{"compound": "diamond cubic Si", "space_group": "Fd-3m", "system": "N on Si's site next to Zn on Si's site, charge 0, spin 1/2, about Cs symmetry, nucleus: Si with 4 Si at 2.36 to 2.37 Å, 3.85 Å from the atom with the most spin, mean of 2 alike", "method": "r²SCAN on HSE06 geometries", "remark": "the isotropic part lacks core polarization", "²⁹Si isotropic hyperfine coupling constant [MHz]": -8.11, "²⁹Si anisotropic hyperfine parameter b (with A∥ = a + 2b) [MHz]": -2.67}